InGaO3 (R3c) | DFT (PBE) (remark: doubtful: it includes the strain energy of another functional's geometry) | energy of mixing from In2O3 and Ga2O3 in the R-3c structure: 24.02 meV/atom